First-principles data

LDA run on orthorhombic Ga6P2As3Sb (space group Pmm2), As_i^0 center, 24-atom cell finished: calculated gap between filled and empty levels = 0.000 eV
MVS run on Cd4SeTe3 (space group Pc), Bi substituting for Te (site 2 of 3), 1 in 12 finished: calculated gap between filled and empty levels = 0.000 eV
RS-DDH run on double perovskite Rb2NaInF6, F_i^0 center, 30-atom cell finished: calculated gap between filled and empty levels = 6.710 eV, net spin moment of the cell = 1 μB, largest spin moment on one atom = 0.495 μB
BLYP run on monoclinic Mg2Cd5ZnS8 (space group Cm), Mg_i^0 center, 32-atom cell finished: calculated gap between filled and empty levels = 0.727 eV
AM05 run on monoclinic InAl5N3As3 (space group Cm), Sb_As center (site 2 of 3), 16.7% Sb finished: calculated gap between filled and empty levels = 0.000 eV
HSE06 run on orthorhombic ZrPdGe (space group Pnma) finished: calculated gap between filled and empty levels = 0.000 eV
r2SCAN run on tetragonal Ag2ZnSiTe4 (space group I-42m), Sb_Si center, 1 in 5 finished: calculated gap between filled and empty levels = 0.000 eV
rVV10 run on Ge2VF8 (space group C2/m), neutral F vacancy (next to 1 Ge), 33-atom cell finished: calculated gap between filled and empty levels = 0.000 eV